Computed values

compound  case  functional  remark  BE(Zn 2p3/2) relative to E_vac of the surface prior to adsorption (single-line experimental calibration) [eV]
(0001) face of wurtzite-structure ZnO after hydroxylation, carrying 5.6 OH bridges per nm²  surface Zn atom (bonded to 4 O; 1.3 Å below the adsorbate-free surface's top heavy atom) beside the adsorbed product of the step OH* + N2H4 → NHNH2* + H2O, adsorption density 0.92 nm⁻²  r2SCAN ΔSCF on r2SCAN+rVV10 geometries  the slab has an unscreened polarization field; the slab's own field lowers the top's lines by roughly 0.2 eV against the substrate's; its calibration, in a metal, may not carry over; the product may have lower forms  1024.77